Computed values

[r2SCAN] GaV₁₂As₃ [#47]: unscreened intraband plasma energy = 2.70 eV, minimum principal-axis bare plasma energy ħω_p,min = 2.59 eV, lowest plasmon energy = 20.94 eV, α_s (opaque sample) = 38 %, luminous transmittance of a 10 nm thick film = 13 %, hyperbolic bandwidth = 0.00 eV